Computed values

[DFT-LDA] La₃PSe₂ (space group Immm, #71), (001) slab, 19.2 Å thick (remark: doubtful: it includes the strain energy of another functional's geometry): surface energy = 0.91 J/m2
[r2SCAN+SOC] Ni₂YbSi₂ (space group I4/mmm, #139), (100) slab, 3.9 Å thick (remark: doubtful: it includes the strain energy of another functional's geometry): surface energy = 1.74 J/m2
[GAM] Ni₈Sb (space group I4/mmm, #139), (101) slab, 12.9 Å thick (remark: doubtful: it includes the strain energy of another functional's geometry): surface energy = 2.10 J/m2
[vdW-DF] RhFe₂Ti (space group F-43m, #216), (110) slab, 8.3 Å thick (remark: doubtful: it includes the strain energy of another functional's geometry): surface energy = 2.07 J/m2
[DFT (PBEsol)] CuAuSrSi₂ (space group I-4m2, #119), (100) slab, 6.4 Å thick: surface energy = 1.13 J/m2
[r2SCAN meta-GGA] Cu₂La₃ (space group I4/mmm, #139), (101) slab, 3.6 Å thick: surface energy = 1.00 J/m2
[r2SCAN meta-GGA] TiTa2W4 (space group C2/m), (001) surface, 14.2 Å film: surface energy = 3.58 J/m2
[DFT (PBEsol)] Ni₃PtCr (space group C2/m, #12), (010) slab, 7.2 Å thick: surface energy = 2.74 J/m2
[DFT (PBEsol)] Al₄RuMo (space group Cmmm, #65), (100) slab, 6.8 Å thick: surface energy = 1.76 J/m2
[DFT (PBEsol)] AgCeSi₂ (space group Cmcm, #63), (001) slab, 6.2 Å thick: surface energy = 1.43 J/m2
[PET-MAD-S 1.6 (machine-learned potential)] Ag3Sn (space group P63/mmc), (0001) surface, 4.7 Å film: surface energy = 0.68 J/m2
[HSE06 hybrid DFT] SnAgNi₂ (space group Ama2, #40), (100) slab, 4.4 Å thick (remark: doubtful: it includes the strain energy of another functional's geometry): surface energy = 0.97 J/m2
[PET-MAD-S 1.6 (machine-learned potential)] TiNbMo2 (space group Fm-3m), (110) surface, 8.9 Å film: surface energy = 2.53 J/m2
[PET-OMat-S (machine-learned potential)] Pt7Cu5 (space group C2/m), (010) surface, 12.1 Å film: surface energy = 1.89 J/m2
[HSE06 hybrid DFT] ZnAg₂Ca₃ (space group P4/mmm, #123), (101) slab, 6.9 Å thick (remark: doubtful: it includes the strain energy of another functional's geometry): surface energy = 0.74 J/m2
[DFT (PBEsol)] Ni₃PtCo₄ (space group R3m, #160), (11-20) slab, 3.8 Å thick: surface energy = 2.58 J/m2
[HSE06 hybrid DFT] La2CoAlO6 (space group R-3), (11-20) surface, 8.0 Å film: surface energy = 1.41 J/m2
[DFT (PBEsol)] LiVTiSe4 (space group Cm), (010) surface, 8.7 Å film: surface energy = 0.56 J/m2
[optPBE-vdW] VNb₂TaN₄ (space group P3m1, #156), (11-20) slab, 4.3 Å thick (remark: doubtful: it includes the strain energy of another functional's geometry): surface energy = 3.10 J/m2
[r2SCAN+D3(BJ)] Y₄SeS₂ (space group R-3m, #166), (10-11) slab, 13.3 Å thick: surface energy = 1.31 J/m2
[r2SCAN+SOC] Au₂Nb (space group P6/mmm, #191), (11-20) slab, 6.9 Å thick: surface energy = 1.92 J/m2
[DFT (PBEsol)] ordered Hf₀.₅Zr₀.₅B₂ (space group P6/mmm, #191), (11-20) slab, 9.4 Å thick: surface energy = 3.92 J/m2
[DFT (PBEsol)] Pb₃Se₂Te (space group P2/m, #10), (110) slab, 3.8 Å thick: surface energy = 0.50 J/m2
[r2SCAN+SOC] Hf2PdCu2 (space group P4/mbm), (100) surface, 13.6 Å film (remark: doubtful: it includes the strain energy of another functional's geometry): surface energy = 2.03 J/m2